{"compound": "amorphous InGaZnO4 (cooled at 3 K/ps)", "system": "Zn atom (neighbours O at 1.86, 1.91 and 2.00 Å; nearest metal Ga at 2.82 Å; 1.96 Å from the defect) at an O vacancy (charge +1; the missing O was bonded to 2 In, 1 Ga and 1 Zn; nearest metals Ga at 1.5 Å, Zn at 2.0 Å, In at 2.1 Å, In at 2.6 Å and Zn at 3.3 Å)", "method": "r²SCAN", "remark": "not checked against measurements; a learned potential made the glass; the isotropic part lacks core polarization; this form is never the stable one in HSE06", "⁶⁷Zn isotropic hyperfine parameter A_iso [MHz]": 95.0, "principal ⁶⁷Zn hyperfine coupling constant of smallest magnitude [MHz]": 85.0, "principal value of A(⁶⁷Zn) with the second-largest magnitude [MHz]": 89.0, "principal ⁶⁷Zn hyperfine coupling constant of largest magnitude [MHz]": 112}